Simulation summary

In<sub>2</sub>AlP<sub>3</sub> (space group P-3m1, no. 164) / DFT-r2SCAN / ρλ along the c-axis: 12.34 10⁻¹⁶ Ω m²
Hf<sub>3</sub>C<sub>2</sub> (space group R3m, no. 160) / DFT-r2SCAN / ρλ along the c-axis: 24.12 10⁻¹⁶ Ω m²
CaPdRhP<sub>2</sub> (space group I-4m2, no. 119), in the unit cell of CaPdNiP<sub>2</sub> / DFT-PBEsol / ρλ along the c-axis: 10.26 10⁻¹⁶ Ω m²
RuCuAl<sub>2</sub> (space group R3m, no. 160) / DFT-r2SCAN / ρλ along the c-axis: 8.379 10⁻¹⁶ Ω m²
TiPtZn (space group P-3m1, no. 164) / DFT-PBEsol / ρλ along the c-axis: 35.84 10⁻¹⁶ Ω m²
ZrC (space group P6/mmm, no. 191) / DFT-PBEsol / ρλ along the c-axis: 13.67 10⁻¹⁶ Ω m²
La<sub>2</sub>Cu (space group I4/mcm, no. 140) / DFT-r2SCAN (remark: doubtful: two programs disagree under PBEsol) / ρλ along the c-axis: 13.39 10⁻¹⁶ Ω m²
NbIrNiZn (space group I-4m2, no. 119) / DFT-r2SCAN (remark: doubtful: two programs disagree under PBEsol) / ρλ along the c-axis: 63.06 10⁻¹⁶ Ω m²
LaNiRuSi<sub>2</sub> (space group I-4m2, no. 119), in the unit cell of LaNiRuGe<sub>2</sub> / DFT-r2SCAN / ρλ along the c-axis: 10.35 10⁻¹⁶ Ω m²
NiSn<sub>2</sub> (space group I4/mcm, no. 140) / DFT-r2SCAN / ρλ along the c-axis: 12.46 10⁻¹⁶ Ω m²
SrPdRhGe<sub>2</sub> (space group I-4m2, no. 119), in the unit cell of CaPdRhGe<sub>2</sub> / DFT-PBEsol / ρλ along the c-axis: 15.46 10⁻¹⁶ Ω m²
TaNbMo<sub>4</sub> (space group P-3m1, no. 164) / DFT-r2SCAN / ρλ along the c-axis: 7.335 10⁻¹⁶ Ω m²
CaZn<sub>2</sub>In (space group P4/mmm, no. 123) / DFT-r2SCAN / ρλ along the c-axis: 7.101 10⁻¹⁶ Ω m²
CaLu<sub>2</sub>AlO (space group P4/mmm, no. 123) / DFT-r2SCAN / ρλ along the c-axis: 20.87 10⁻¹⁶ Ω m²
CaLaAg<sub>2</sub>As<sub>2</sub> (space group P-3m1, no. 164), in the unit cell of CaLaPd<sub>2</sub>As<sub>2</sub> / DFT-r2SCAN / ρλ along the c-axis: 62.47 10⁻¹⁶ Ω m²
Ca<sub>3</sub>Ag<sub>2</sub>Ga (space group P4/mmm, no. 123) / DFT-PBEsol / ρλ along the c-axis: 17.83 10⁻¹⁶ Ω m²